DFT results

At the r2SCAN+rVV10 level, C₅H₆Br₂N₂ (Cmce) shows an electron effective mass m_e* along the b direction of 3.7 m_0, an electron effective mass along a of 9.7 m_0 and an electron effective mass m_e* along the c direction of 50 m_0.
At the DFT-r2SCAN level, Y₂ScRhGa₃Sn₂ (Amm2) shows an electric field gradient V_zz at Rh of -2.53 ×10²¹ V/m², a (V_xx − V_yy)/V_zz at the Rh site of 0.62, an electric field gradient V_zz at Sn of -16.6 ×10²¹ V/m² and a (V_xx − V_yy)/V_zz at the Sn site of 0.07.
According to DFT-r2SCAN, YPt3Ga4 (P4/mmm) has a formation enthalpy of -0.9 eV atom⁻¹.
According to DFT-r2SCAN, FeRh₂Ir (I4/mmm) has a Fe–Ir nearest-neighbor distance of 2.67 Å and a d_NN(Rh–Rh) of 2.67 Å.
At the GW (G0W0 from HSE06) level, ordered Sb₂Te₁.₅Se₁.₅ (Cm) shows a calculated direct band gap of 0.36 eV, a Z(VBM) of 0.76 and a Z factor at the conduction band edge of 0.77.
According to DFT-r2SCAN, Sr₂BiPdO₆ (P2₁/c) (remark: metallic, and in good metals electrons carry most of the heat) has a B/G of 2.37, a longitudinal sound velocity of 5.56 km s⁻¹, a shear wave velocity of 2.89 km s⁻¹, an average sound speed v_avg of 3.23 km s⁻¹, a θ_Debye of 402 K and a minimum lattice thermal conductivity κ_min of 1.1 W m-1 K-1.
At the DFT-HSE06 level, TlAuCl₂F₂ (C2/c) shows a calculated bandgap energy of 2.5 eV.
At the DFT-r2SCAN level, La₆Zn₅Sb (Cmmm) shows a number of 5s electrons per antimony atom in filled states of 1.5, an occupied Sb 5s band centre relative to E_F of -9.34 eV, a number of 5p electrons per antimony atom in filled states of 3.6 and an occupied Sb 5p band centre relative to E_F of -2.53 eV.
According to DFT-r2SCAN, Sr2Eu(PO4)2 (R-3m) has a net magnetization of 0.49 T.
At the r2SCAN+rVV10 level, C₁₈H₁₂FNO₃ (P1̄) shows an electron effective mass for density of states calculations of 8.6 m_0, an effective density of states in the conduction band at 300 K of 6.4e+20 per cm³, a gap to the next-higher conduction band of 0.20 eV, an effective mass of holes of 11 m_0, a hole density-of-states effective mass of 7.7 m_0 and a N_V (300 K) of 5.3e+20 per cm³.
According to DFT-r2SCAN, ZrGe₂ (Fddd) has a formation enthalpy of -0.5 eV atom⁻¹.
According to DFT-r2SCAN, Ca₄Ir₇As₆ (Im3̄m) has an Ir–As nearest-neighbor distance of 2.56 Å and a Ca–Ir nearest-neighbor distance of 2.95 Å.